DFT results

With DFT (r2SCAN), we obtain for La4Ni3PtO10 (P-1) a cell volume per atom of 13.0 Å^3/atom.
With PBEsol+SOC, we obtain for Ti3GaC (Pm-3m) (+3% biaxial strain in the (001) plane) a density of states within about 0.2 eV of the Fermi energy of 0.723 states/eV per atom.
Calculations on MgErCu2 (Fm-3m) with DFT (r2SCAN) (remark: not the ground state) yield a θ_D^el of 246.2 K.
Calculations on WMoN2 (P-6m2) (on the lattice of NbMoN2) with PET-OMat-S (machine-learned potential) (remark: doubtful: the result may have an error that comes from the set-up or the analysis) yield an elastic tensor component C11 of 470.8 GPa, an elastic tensor component C12 of 155.2 GPa, an elastic tensor component C13 of 228.3 GPa and an elastic tensor component C33 of 526.3 GPa.
Calculations on ZrTi7N4 (Amm2) (+0.8% uniaxial strain along [100]) with DFT-PBEsol yield a density of states within about 0.4 eV of the Fermi energy of 0.523 states/eV per atom, a strain energy per atom of 0.926 meV per atom and a uniaxial stress (tension positive) of 3.022 GPa.
Calculations on Be2Sn2P3Sb (C2) with vdW-DF2 (remark: doubtful) yield a CBM effective mass of 0.34 m_0.
With PET-OMat-S (machine-learned potential), we obtain for V5W4 (P-3m1) a cell volume per atom of 14.6 Å^3/atom.
Calculations on BaPbHgO2Cl2 (Cm) with DFT-PBEsol yield a θ_D^el of 169.2 K.
Calculations on C3H5N9 (P-1) (at 1.5 GPa) with GAM yield a CBM effective mass of 2.05 m_0.
With MACE-MPA-0 (machine-learned potential), we obtain for TiSi4C5 (R3m) (remark: without LO-TO splitting) a highest optical phonon frequency at Γ of 814 cm-1.
Calculations on ZrIrGa5 (P4/mmm) (+1% biaxial strain in the (001) plane) with DFT (r2SCAN) yield a density of states within about 0.2 eV of the Fermi energy of 0.357 states/eV per atom and an average in-plane stress (tensile positive) of 1.887 GPa.
With GW (G0W0 from PBEsol), we obtain for PdS2O5 (C2/c) (-1.2% biaxial strain in the (010) plane) a calculated minimum vertical band gap of 2.345 eV.